Calculated properties

Task: estimate the r²SCAN+rVV10 result for the (10-10) surface of YAl3Cl12 (space group P3112) (terminated by 2 Cl, with 2 Cl (out of YCl2), 2 Al, 2 Cl, 2 Cl, 2 Cl and Y2Cl6 beneath, from the bulk band edges).
Answer: ionisation energy 8.69 eV

Task: estimate the DFT-r2SCAN result for the (110) surface of LaAg2In (space group Fm-3m) (ending in LaAg2In over LaAg2In).
Answer: direction-averaged surface stress (tensile positive) 1.5 N/m

Task: estimate the r²SCAN with HSE06 band edges result for Mg vacancy in Mg2HgZnS4 (space group I-42m) (in the growth that favours it most) (remark: further charges may be stable).
Answer: formation energy (charge -2, Fermi level at VBM) 4.98 eV

Task: estimate the DFT-r2SCAN result for the (10-11) surface of V3Mo3Sb2 (space group R32) (terminated by a half-occupied layer of V, with VMoSb beneath).
Answer: work function 3.98 eV

Q: What does DFT-HSE06 give for the (0 0 1) surface of PdS2O7 (space group P21/c) (terminated by O (out of SO3), with SO2 (out of SO3) and O beneath, from the bulk band edges)?
A: The electron affinity χ is 5.44 eV.

Q: What does DFT-HSE06 give for the (11-22) surface of Ba3Ga2ZrO8 (space group P-3m1) (ending in Ga over BaO, from the bulk band edges)?
A: The ionisation energy is 5.47 eV.

Q: What does DFT-HSE06 give for the (1 0 0) surface of YBiO3 (space group Pnma) (terminated by 2 O, with O beneath, from the bulk band edges)?
A: The ionisation energy is 6.29 eV.

Task: estimate the r²SCAN+rVV10 with HSE06 band edges result for Se vacancy in 3R-MoSeS (space group R3m).
Answer: (0/−) level relative to the valence band maximum 0.76 eV, (0/−) level's depth below the conduction band minimum 0.61 eV, (−/2−) level relative to the valence band maximum 1.23 eV and (−/2−) level's depth below the conduction band minimum 0.15 eV